DFT results

Task: estimate the r2SCAN+rVV10 result for the reaction [C2H3O2]* + Ru(dmbd)(CO)3 → [C2H3O2]Ru(dmbd)(CO)2* + CO (Ru(dmbd)(CO)3 = tricarbonyl(2,3-dimethylbutadiene)ruthenium) at a full inhibitor layer of acetic acid (bound by AcOH + OH* → C2H3O2* + H2O; 0.7 per nm²) on methylated amorphous SiO2 with 2.8 Si-CH3/nm² and 1.4 OH/nm² (model of SiOCH) (cell footprint 1.45 nm²) (remark: not checked against measurements; from a constrained structure, not a true saddle; one patch of a glass that a learned potential made; the slab may have a lower form).
Answer: transition-state energy (relative to the separated reactants) 1.31 eV and activation barrier (from the adsorbed state) 1.90 eV

Q: What does r2SCAN+rVV10 give for the reaction Hf(NEtMe)4 → Hf(NEtMe)3* + NEtMe* (Hf(NEtMe)4 = tetrakis(ethylmethylamido)hafnium) at a full inhibitor layer of 3-hexyne (bound by hexyne → C6H9* + ½ H2; 3.2 per nm²) on bare Ru(0001) (1.57 nm² cell) (remark: not checked against measurements; from a constrained structure, not a true saddle; the inhibitors move aside, over an unknown barrier)?
A: The transition-state energy (relative to the separated reactants) is 3.82 eV, the activation barrier (from the adsorbed state) is 4.66 eV and the shift of the transition-state energy by the inhibitor (inhibited less uninhibited surface, each at its best site) is 6.90 eV.

Task: estimate the RPBE//r2SCAN+rVV10 result for the reaction Mo(cht)(CO)3 → Mo(cht)(CO)2* + CO* (Mo(cht)(CO)3 = tricarbonyl(cycloheptatriene)molybdenum) on bare molybdenum(110) (cell footprint 1.12 nm²) (remark: r2SCAN+rVV10 missed its lab check on barriers; a higher saddle may lie on the way).
Answer: transition-state energy (relative to the separated reactants) -2.03 eV

Task: estimate the rev-vdW-DF2//r2SCAN+rVV10 result for the reaction O-H* + HfCl4 → O-HfCl3* + HCl at a full inhibitor layer of (dimethylamino)trimethylsilane (bound by SiMe3(NMe2) + H* → SiC3H9* + C2H7N; 2.7 per nm²) on a-Al2O3 with an OH site density of 7.2 sites/nm² (cell footprint 1.11 nm²) (remark: not checked against measurements; one patch of a glass that a learned potential made; the slab has a lower form).
Answer: transition-state energy (relative to the separated reactants) 0.17 eV, activation barrier (from the adsorbed state) 0.68 eV, shift of the transition-state energy by the inhibitor (inhibited less uninhibited surface, each at its best site) 1.50 eV, reaction energy (from the separated reactants to the adsorbed products) 0.00 eV and reaction energy (from the separated reactants to the separated products) 0.01 eV

Q: What does optB88-vdW//r2SCAN+rVV10 give for the reaction Hf(OtBu)4 → Hf(OtBu)3* + OtBu* (Hf(OtBu)4 = tetrakis(tert-butoxo)hafnium) at a full inhibitor layer of 3-hexyne (bound by hexyne → C6H9* + ½ H2; 2.7 per nm²), less one molecule per cell, on bare copper(111) (cell footprint 1.48 nm²) (remark: not checked against measurements; the inhibitors move aside, over an unknown barrier)?
A: The transition-state energy (relative to the separated reactants) is 0.85 eV, the activation barrier (from the adsorbed state) is 2.22 eV, the shift of the transition-state energy by the inhibitor (inhibited less uninhibited surface, each at its best site) is 1.61 eV and the reaction energy (from the separated reactants to the adsorbed products) is -0.11 eV.

Task: estimate the r2SCAN+rVV10 result for the reaction Mo(CO)6 → MoC6O6(NH2)* (in which the surface's Si-N bond parts, with what it took from the surface in brackets) at a full inhibitor layer of hexafluoroacetylacetone (enol) (bound by Hhfac + NH2* → C5HO2F6* + NH3; 1.7 per nm²), less one molecule per cell, on amorphous Si3N4, surface groups: 4.3 NH2/nm² + 4.3 NH/nm² (cell footprint 1.16 nm²) (remark: not checked against measurements; its edge-sharing tetrahedra may be unusually reactive; one patch of a glass that a learned potential made; the slab has a lower form).
Answer: transition-state energy (relative to the separated reactants) 0.76 eV, activation barrier (from the adsorbed state) 1.49 eV, shift of the transition-state energy by the inhibitor (inhibited less uninhibited surface, each at its best site) -0.24 eV and reaction energy (from the separated reactants to the adsorbed products) -0.59 eV

Task: estimate the rev-vdW-DF2//r2SCAN+rVV10 result for the reaction Hf(NMe2)4 → Hf(NMe2)3* + NMe2* (Hf(NMe2)4 = tetrakis(dimethylamido)hafnium) at a full inhibitor layer of 3-hexyne (bound by hexyne → C6H9* + ½ H2; 3.4 per nm²) on bare W(110) (1.48 nm² cell) (remark: not checked against measurements; from a constrained structure, not a true saddle).
Answer: transition-state energy (relative to the separated reactants) 3.14 eV, activation barrier (from the adsorbed state) 3.76 eV and shift of the transition-state energy by the inhibitor (inhibited less uninhibited surface, each at its best site) 6.14 eV

Task: estimate the rev-vdW-DF2 on r2SCAN+rVV10 geometries result for the reaction Si-H + HCl → Si-Cl + H2 of one molecule with one Si-H bond in hydrogenated amorphous silicon carbide (SiC:H) with 42% H (modelled as Si40C44H60) (lowest found in a search over such bonds) (remark: barely checked against measurements; the glass is a bond-switching model; probably about 0.2 eV too low, to judge by coupled cluster on molecules).
Answer: transition-state energy (relative to the free gas and the empty glass) 0.67 eV

Task: estimate the ωB97M-V//r2SCAN+rVV10 result for the reaction [C5H7O2]* + Ru(tmm)(CO)3 → [C5H7O2]Ru(tmm)(CO)2* + CO (Ru(tmm)(CO)3 = tricarbonyl(trimethylenemethane)ruthenium) at a full inhibitor layer of acetylacetone (enol) (bound by Hacac + OH* → C5H7O2* + H2O; 2.0 per nm²) on a-TiO2 with an OH site density of 4.1 sites/nm² (cell footprint 1.46 nm²) (remark: not checked against measurements; one patch of a glass that a learned potential made).
Answer: transition-state energy (relative to the separated reactants) 0.80 eV, activation barrier (from the adsorbed state) 1.68 eV, reaction energy (from the separated reactants to the adsorbed products) 0.61 eV and reaction energy (from the separated reactants to the separated products) 0.83 eV

Q: What does rev-vdW-DF2//r2SCAN+rVV10 give for the reaction O-H* + HfCl4 → O-HfCl3* + HCl at a full inhibitor layer of hexanethiol (bound by HexSH + OH* → C6H13S* + H2O; 4.2 per nm²), less one molecule per cell, on a-HfO2 with an OH site density of 6.7 sites/nm² (cell footprint 1.19 nm²) (remark: not checked against measurements; a higher saddle may lie on the way; an unconfirmed saddle; one patch of a glass that a learned potential made)?
A: The transition-state energy (relative to the separated reactants) is -0.89 eV, the activation barrier (from the adsorbed state) is 0.59 eV and the shift of the transition-state energy by the inhibitor (inhibited less uninhibited surface, each at its best site) is 0.42 eV.

Q: What does r2SCAN+rVV10 give for the reaction MoF6 → MoF6* (between the inhibitors) at a full inhibitor layer of aniline (bound by aniline → C6H6N* + ½ H2; 4.5 per nm²) on bare TiN(100) (1.78 nm² cell) (remark: not checked against measurements; the top may be a constrained point on the way into the layer)?
A: The transition-state energy (relative to the separated reactants) is 0.30 eV.

Task: estimate the r2SCAN+rVV10 result for the reaction HfCl4 → HfCl3* + Cl* at a full inhibitor layer of ethanol (bound by EtOH → C2H5O* + ½ H2; 5.4 per nm²), less one molecule per cell, on bare cobalt(0001) (cell footprint 1.47 nm²) (remark: not checked against measurements; the inhibitors move aside, over an unknown barrier; the reference layer relaxed to a lower form; the top may be a constrained point on the way into the layer).
Answer: transition-state energy (relative to the separated reactants) 0.03 eV and shift of the transition-state energy by the inhibitor (inhibited less uninhibited surface, each at its best site) 2.09 eV